PBEsol+SOC run on Mn₂Ga₂Se₅, 2D sheet (remark: not the ground state) finished: work function Φ = 4.09 eV
DFT (LDA) run on GeSb2Se4, sheet, two layers, parallel, Se over a deeper Se (remark: doubtful: the k-mesh, or the interpolation on it, may be too coarse) finished: work function Φ = 5.75 eV
TM run on Ni₂SnTe₂, 2D sheet, bilayer, one layer rotated by 180°, Te directly above Te finished: work function Φ = 4.86 eV
HSE06+D3(BJ) run on TaSe₂ (tantalum diselenide), 2D sheet, bilayer, one layer rotated by 180°, Se directly above Se finished: work function Φ = 4.75 eV
rev-vdW-DF2 run on TaNbCSe2, sheet, two layers, parallel, Se over Se (remark: doubtful) finished: work function Φ = 5.20 eV
HSEsol run on CoSe (cobalt(II) selenide), 2D sheet, bilayer, one layer rotated by 180°, Se directly above Se finished: work function Φ = 4.66 eV
HSEsol run on FeCl₂ (iron(II) chloride), 2D sheet, bilayer, parallel stacking, Cl over Fe (remark: doubtful: this k-mesh is coarse for a metal) finished: work function Φ = 5.54 eV
rVV10 run on Ni₃GaTe₂, 2D sheet, bilayer, 180° twist, Te on top of Ni finished: work function Φ = 4.43 eV
r2SCAN+rVV10 run on MnSeTe, 2D sheet, bilayer, 0° twist, Se atop Se (remark: doubtful) finished: work function Φ = 4.82 eV
HSE06+D3(BJ) run on HfBiTe, 2D sheet, bilayer, 180° twist, Te on top of Hf (remark: doubtful) finished: work function Φ = 4.65 eV
HISS run on PbSnSe₂, 2D sheet, bilayer, 180° twist, Pb on top of Sn (remark: doubtful) finished: work function Φ = 5.73 eV
DFT (LDA) run on TaS2, sheet, two layers, turned 180°, S over S finished: work function Φ = 6.26 eV
DFT-PBEsol run on ordered Sn₀.₅Ge₀.₅Te, 2D sheet, bilayer, parallel stacking, Sn over Te (remark: doubtful) finished: work function Φ = 4.70 eV
DFT (LDA) run on InSb₂Se, 2D sheet, bilayer, 0° twist, Sb atop Sb (remark: doubtful) finished: work function Φ = 5.30 eV
DFT-HSE06 run on Ge2SeTe, sheet, two layers, turned 180°, Se over a deeper Ge (remark: doubtful: the run may have ended in a false, metastable or unconverged electronic or spin state) finished: work function Φ = 3.14 eV
DFT (LDA) run on Ni₃GeTe₂, 2D sheet, bilayer, parallel stacking, Te over Ge finished: work function Φ = 4.51 eV
BEEF-vdW run on SnAsSe3, sheet, two layers, parallel, Se over a deeper Se finished: work function Φ = 5.47 eV
OFR2 run on Co₂AsTe₂, 2D sheet, bilayer, 0° twist, Te atop Te finished: work function Φ = 4.59 eV
r2SCAN+rVV10 run on SnZnS₂, 2D sheet, bilayer, one layer rotated by 180°, S at the hollow site (remark: doubtful) finished: work function Φ = 3.31 eV
r2SCAN+D3(BJ) run on In₂O (indium(I) oxide), 2D sheet (remark: doubtful) finished: work function Φ = 4.16 eV
OFR2 run on Ta₂CSeTe, 2D sheet (remark: doubtful) finished: work function Φ = 4.95 eV
rev-vdW-DF2 run on PbZnSe₂, 2D sheet, bilayer, one layer rotated by 180°, Se directly above Se (remark: doubtful) finished: work function Φ = 2.93 eV
HSE06+D3(BJ) run on Ni₂AsSe₂, 2D sheet, bilayer, one layer rotated by 180°, Se directly above Se finished: work function Φ = 5.48 eV
rev-vdW-DF2 run on InGaSSe2, sheet, two layers, parallel, Se over Se (remark: doubtful: the k-mesh, or the interpolation on it, may be too coarse) finished: work function Φ = 4.50 eV
r2SCAN+D3(BJ) run on NiTe, sheet, two layers, parallel, Te over Ni finished: work function Φ = 4.71 eV
r2SCAN+D3(BJ) run on Ti2PSe2, sheet finished: work function Φ = 5.43 eV
DFT (LDA) run on SnHgSe₂, 2D sheet, bilayer, 0° twist, Se at the hollow site (remark: doubtful) finished: work function Φ = 4.42 eV
r2SCAN+D3(BJ) run on WSTe, 2D sheet, bilayer, 180° twist, S on top of Te (remark: doubtful) finished: work function Φ = 3.06 eV
rev-vdW-DF2 run on ZnSnO₃ (zinc metastannate), 2D sheet, bilayer, parallel stacking, O over Zn (remark: doubtful) finished: work function Φ = 5.62 eV